Simulation summary

When Al replacing Hf (Al_Hf) in trigonal C1 Hf2 N4 [P-3m1] is calculated with r2SCAN with HSE06 band edges, the unpaired electrons (charge +1) is 0.00, the unpaired electrons (charge 0) is 1 and the unpaired electrons (charge -1) is 0.00. When Fe on Al's site in Ca3Al2O6 [I4/mmm] is calculated with r2SCAN with HSE06 band edges, the unpaired electrons (charge +1) is 4, the unpaired electrons (charge 0) is 5, the unpaired electrons (charge -1) is 4 and the unpaired electrons (charge -2) is 3. When W replacing Ta (W_Ta) in orthorhombic scandium orthotantalate (ScTaO4) [Pnc2] is calculated with r2SCAN with HSE06 band edges (remark: further charges may be stable), the unpaired electrons (charge +1) is 0.00, the unpaired electrons (charge 0) is 1, the unpaired electrons (charge -1) is 2 and the unpaired electrons (charge -2) is 3. We ran r2SCAN with HSE06 band edges on Ca on C's site in 4H-SiC [P63mc] (site 2b at 1/3 2/3 0.44) and found that its unpaired electrons (charge +4) is 0.00, its unpaired electrons (charge +3) is 1, its unpaired electrons (charge +2) is 0.00, its unpaired electrons (charge -1) is 1 and its unpaired electrons (charge -2) is 0.00. We ran r2SCAN with HSE06 band edges on a Na monovacancy (V_Na) in triclinic Ba2 Na2 O2 S4 U1 [P-1] (remark: further charges may be stable) and found that its unpaired electrons (charge 0) is 1 and its unpaired electrons (charge -1) is 0.00. When Co replacing Ga (Co_Ga) in monoclinic gallia (site multiplicity 4, Wyckoff letter i, coordinates 0.34, 0, 0.19) is calculated with r2SCAN with HSE06 band edges, the unpaired electrons (charge +1) is 1, the unpaired electrons (charge 0) is 0.00 and the unpaired electrons (charge -1) is 3. We ran r2SCAN with HSE06 band edges on antisite S on the Zn sublattice (S_Zn) in monoclinic S2 Se1 Zn3 [Cc] (at (0.02, 0.41, 0.01), Wyckoff 4a) and found that its unpaired electrons (charge +2) is 0.00, its unpaired electrons (charge +1) is 1, its unpaired electrons (charge 0) is 0.00, its unpaired electrons (charge -1) is 1 and its unpaired electrons (charge -2) is 0.00. We ran r2SCAN+rVV10 with HSE06 band edges on Al replacing Sn (Al_Sn) in Janus SnSeS [P3m1] and found that its unpaired electrons (charge +1) is 0.00, its unpaired electrons (charge 0) is 1 and its unpaired electrons (charge -1) is 0.00.